DFT results

When a neutral Zr-on-Co antisite defect (ZrCo) in Co2Hf2In5Zr2 (P2/m) (33 atoms/cell) is calculated with HSE12, the density of states within about 0.4 eV of the Fermi level is 0.360 states/eV per atom.